Computed values

- NbN (P-6m2), Na migration by the interstitial mechanism: r2SCAN Bader charge on Na at the saddle point 0.75 e, m_Na at the TS 0.04 Bohr magnetons, defect relaxation volume in the saddle-point configuration 15.1 Å³, shortest Na–Nb separation in the transition-state geometry 2.08 Å, shortest Na–N separation in the transition-state geometry 2.25 Å
- bare Mo(110), one impact of a neutral 5 eV Cl atom, incident along the normal, on a line that passes 0.87 Å from Mo at the top and 0.84 Å from Mo 2.1 Å below the top, slab at 0 K: r2SCAN molecular dynamics (remark: not checked against measurements; one trajectory, not a mean) z_top − z_Cl for the Cl that stays, relaxed, with z_top the host's highest atom -2.0 Å, number of the slab's original bonds that stay broken between surviving atoms after relaxing 0.00
- HfZrO4 (Pc), Al-on-Zr substitution complexed with an Al-on-Zr substitution, polar orthorhombic phase, Hf and Zr in alternate (001) planes, charge -1, spin 1/2, about C1 symmetry, nucleus: Al with 5 O at 1.86 to 2.20 Å, part of the defect, 2.74 Å from the atom with the most spin: HSE06 (remark: this charge is never the stable one; the isotropic part lacks core polarization) principal ²⁷Al hyperfine coupling of smallest magnitude -3.41 MHz, principal ²⁷Al hyperfine coupling of second-largest magnitude -5.16 MHz, aluminum-27 A-tensor principal value with the largest magnitude -5.26 MHz
- gaseous MoO2(OMe)2, name: dimethoxodioxomolybdenum: binary-encounter-Bethe (BEB) theory on G0W0 levels//ωB97X-D3(BJ) (remark: not checked against measurements) total cross section for ionization by electron impact at 12 eV 0.217 Å², total cross section for ionization by electron impact at 15 eV 1.57 Å², total cross section for ionization by electron impact at 20 eV 4.92 Å², total cross section for ionization by electron impact at 30 eV 10.1 Å², total cross section for ionization by electron impact at 50 eV 15.0 Å², total cross section for ionization by electron impact at 70 eV 16.6 Å²
- amorphous Ga-Zn-O with Ga:Zn = 2:1, O atom (neighbours Ga at 1.84 Å (which has 4 O), Ga at 1.87 Å (4 O), Zn at 2.06 Å (2 O); 3.32 Å from the defect) at an O vacancy (charge 0; the missing O was bonded to 2 Ga and 2 Zn; nearest metals Zn at 1.6 Å, Zn at 1.6 Å, Ga at 1.9 Å, Ga at 2.5 Å and Ga at 3.5 Å), 1 eV broadening, energies calibrated against the measured ZnO peak: LAK with a full core hole on r2SCAN geometries (remark: not checked against measurements; a learned potential made the glass) peak absorption cross section at the oxygen K edge (1st peak out of 3) 1.25 Mb, oxygen K-edge photoabsorption cross section at peak 2 of 3 0.91 Mb, O K-edge absorption cross section at the 3rd of 3 peaks 0.37 Mb
- 4H-SiC (P6_3mc), Sc-on-Si substitution complexed with a Ti-on-Si substitution, 4H polytype, charge 0, spin 1/2, on the quasi-cubic site of Si and the quasi-cubic site of Si, about C1 symmetry, nucleus: Ti with 4 C at 1.93 to 2.02 Å, part of the defect, 5.13 Å from the atom with the most spin: PBEsol on HSE06 geometries Voronoi spin population of the atom 0.000 electrons
- a-In–Ga–Zn–O with cation ratio In:Ga:Zn = 2:1:3, O atom (bonded to 2 In and 2 Zn; 2.52 Å from the defect) at an O vacancy holding two H (charge 0; as two H on metals; the missing O was bonded to 3 In and 1 Zn; nearest metals In at 2.0 Å, Zn at 2.3 Å, In at 2.5 Å, In at 2.5 Å and Zn at 2.6 Å): r2SCAN (remark: not checked against measurements; a learned potential made the glass; with the core hole its sign may differ) initial-state O 1s binding energy relative to the average for oxygen in the defect-free film 0.32 eV, change in the atom's initial-state O 1s binding energy on introducing the defect 0.03 eV
- C vacancy near the SiO2/4H-SiC(11-20) interface, in 4H-SiC, 0.7 Å from interface 1, site coordinated by 4 Si: HSE06 (remark: one site in one model; the defect moves or rebonds away from this site; includes a wider rearrangement of the stack; this method missed its lab check; includes rebonding) vertical transition level for charge -1 to 0 above the VBM of 4H-SiC 1.44 eV, E_relax after vertical transition (-1 → 0) 1.44 eV, configuration-coordinate difference ΔQ between the 0 and -1 charge states 10.5 amu^½ Å
- TiO2:In,Sb (rutile, 1 In_Ti + 1 Sb_Ti in 16 f.u.), lowest-energy configuration found, relaxed to zero stress, space group P1, ideal rutile axes with a ≤ b, single domain at 0 K and constant strain: r2SCAN+rVV10 with PBEsol's Born charges and ε∞ (remark: this method missed its lab check; the rutile cell can't hold a distortion that may lower it; functionals disagree on whether it's polar; seems to include a switch that may be irreversible; the cell is polar, so this may be a frozen ferroelectric's response; undoped rutile TiO2 comes out much too soft) large-signal permittivity along b over ±1 MV/cm 230, ΔP_b at 1 MV/cm (stiffer polarity) 10.51 μC/cm², energy-storage density W at E = 1 MV/cm (E ∥ b, stiffer polarity) 4.46 J/cm³, electric-field-induced polarisation under 1 MV/cm in the more polarisable sense of the b axis 29.95 μC/cm², energy stored per unit volume in a 1 MV/cm field along the softer of the ±b directions 4.58 J/cm³
- amorphous In-Ga oxide (In:Ga = 3:1), O atom (bonded to 4 In at 2.09 to 2.34 Å), defect-free, quenched sample 6: LAK on r2SCAN geometries (remark: such values missed their lab check; a learned potential made the glass) electric quadrupole coupling constant C_Q of the O-17 nucleus 2.47 MHz
- alpha-Al2O3 (R-3c), F-on-O substitution complexed with a Hf-on-Al substitution, charge -1, spin 1/2, about C1 symmetry, nucleus: Al with 1 F at 1.76 Å and 5 O at 1.93 to 2.01 Å, 3.01 Å from the atom with the most spin: r2SCAN on HSE06 geometries (remark: the isotropic part lacks core polarization) a_iso(²⁷Al) 72.0 MHz, ²⁷Al anisotropic hyperfine constant b (A∥ = a + 2b) 6.29 MHz
- an O vacancy near the interface of GeO2 on Ge(110), 4.4 Å into the amorphous GeO2 from interface 1, at a site bonded to 2 Ge: r2SCAN (remark: one site in one model; shallow levels aren't counted) charge state stable for all Fermi levels in the Ge band gap 0.00 e
- reactant complex of the gas-phase abstraction Cu(Me-amd) + OH → Cu(CH3NC(CH3)NCH2) + H2O, doublet; Me-amd: N,N'-dimethylacetamidinate: ωB97M-V//ωB97X-D3(BJ) (remark: not checked against measurements) enthalpy minus the summed enthalpies of the isolated reactants, all at 298 K -279.3 kJ/mol
- the gas-phase dissociative ionization e⁻ + NiCl2(tmeda) → NiCl2⁺ + tmeda + 2 e⁻, tmeda: tetramethylethylenediamine: B2GP-PLYP-D3(BJ)//ωB97X-D3(BJ) (remark: not checked against measurements; a ground state's spin is unsure) thermodynamic threshold (T = 0 K) 14.00 eV
- Si0.5Ge0.5(100)-(2×1) with one Cl per dimer atom, etch step (*Si)SiCl3 + Cl(g) → *Si• + SiCl4(g) (Cl• breaking the last Si-Si back bond; once the site has reacted with 2 Cl2), Si site with initial bonds d(Si–Cl) = 2.05, 2.06 and 2.06 Å, d(Si–Si) = 2.46 Å, A_cell = 1.22 nm²: RPBE//r2SCAN+rVV10 (remark: not checked against measurements; includes the strain of a crowded layer; one random arrangement of the alloy; without the halogen atom's spin-orbit coupling) reactant adsorption energy before reaction (negative means binding) -0.17 eV, energy of reaction between the separated reactants and the separated products -5.41 eV, final-state energy before desorption, relative to the separated reactants -5.20 eV
- wurtzite AlN, vanadium-on-Al substitution, charge 0, spin 1, about C3v symmetry, nucleus: N with 3 Al at 1.88 Å and 1 V at 2.01 Å, 2.01 Å from the atom with the most spin: DD-PBE0 on HSE06 geometries isotropic part of the nitrogen-14 hyperfine tensor -2.88 MHz, ¹⁴N anisotropic hyperfine constant b (A∥ = a + 2b) -0.44 MHz, ¹⁴N NQCC 0.00 MHz, Voronoi spin population of the atom 0.026 electrons